{"compound": "SrSc2O4", "space_group": "Cmcm, orthorhombic", "system": "Bi incorporated on the Sc sublattice (BiSc), 1 in 12", "method": "r2SCAN meta-GGA", "calculated max. energy gap near EF [eV]": 2.507, "calculated energy separation between the highest filled and lowest empty states [eV]": 2.507}
{"compound": "Sn2Ge3SiN8", "space_group": "R3m, rhombohedral", "method": "HSE06 hybrid DFT", "calculated max. energy gap near EF [eV]": 2.843, "calculated energy separation between the highest filled and lowest empty states [eV]": 2.843}
{"compound": "CaInVF6", "space_group": "P312", "system": "neutral F interstitial, 27-atom cell", "method": "HSE06 hybrid DFT", "remark": "doubtful", "calculated max. energy gap near EF [eV]": 2.360}
{"compound": "ilmenite-type CuVO3", "space_group": "R-3, rhombohedral", "method": "r2SCAN+D3(BJ)-ATM", "calculated max. energy gap near EF [eV]": 0.713, "calculated energy separation between the highest filled and lowest empty states [eV]": 0.713}